Within RPBE, Nb on W's site next to O on Se's site in 2H-WSe2 (space group P63/mmc) (2H polytype, at the measured lattice, charge -1, Cs symmetry) is found to have an average distance between the defect O atom and 2 neighboring W atoms of 2.074 angstrom.